Computed values

## reaction Ru(EtCp)2* → Ru(cyclo[C(CHCH3)CHCHCHCH])(EtCp)* + H* on Ru(0001) precovered with 0.6 (EtCp) per nm², slab cell with a surface area of 1.59 nm²
RPBE//rev-vdW-DF2 results
energy of the transition state less that on the clean surface, both relative to the gas: 0.34 eV

## N$_2$H$_4$(ads) → NH$_2$NH(ads) + H(ads) on acetylacetonate-covered Rh(111) (1.9 ligands/nm²), 1.57 nm² cell, acac: acetylacetonate
r²SCAN+rVV10//rev-vdW-DF2 results
remark: the same calculation in rev-vdW-DF2 missed its lab check on clean surfaces' barriers; the barrier may be too high, as the path starts above the reactants' lowest state; the slab's lower magnetic state isn't used; the clean surface's cell may differ in width
energy of the transition state less that on the clean surface, both relative to the gas: -0.01 eV

## the reaction H2* → 2 H* on Mo(110) precovered with 1.7 (Cp) per nm², 1.75 nm² cell
r²SCAN+rVV10//rev-vdW-DF2 results
remark: the same calculation in rev-vdW-DF2 missed its lab check on clean surfaces' barriers; the clean surface's cell may differ in width
energy of the transition state less that on the clean surface, both relative to the gas: 0.05 eV